Q: What does r²SCAN give for Ti3PtC (Cmcm)?
A: The imaginary part of the dielectric constant due to interband transitions at 0.5 eV is 65, the imaginary part of the dielectric constant due to interband transitions at 0.75 eV is 50, the imaginary part of the dielectric constant due to interband transitions at 1 eV is 40, the imaginary part of the dielectric constant due to interband transitions at 1.25 eV is 35, the imaginary part of the dielectric constant due to interband transitions at 1.5 eV is 27 and the imaginary part of the dielectric constant due to interband transitions at 2 eV is 20.